Calculated properties

Task: estimate the HISS result for Cr3B2 (P4/mbm).
Answer: density of states N(E) averaged over approximately EF ± 0.2 eV 0.428 states/eV per atom